Computed values

ωB97X-D3(BJ) run on gas-phase reaction of Sc(N(CH₃)₂)3 with atomic chlorine to form Sc(CH₃NCH₂)(N(CH₃)₂)2 and HCl finished: q_Sc (Hirshfeld, product 1) = 0.60 e, length of the newly formed Cl–H bond in the second product = 1.28 Å, second-product Mayer bond order for the newly created Cl–H bond = 0.99, Hirshfeld atomic charge of Cl in the second reaction product = -0.13 e